Crystal & Theory & Remark & Thermochemical threshold at 0 K [eV] \\
\hline
AsH2 + rearranged NiPr2⁺ + 2e⁻ channel in the electron ionization of gas-phase AsH2(NiPr2) & ωB97M-V//ωB97X-D3(BJ) & not checked against measurements & 6.75 \\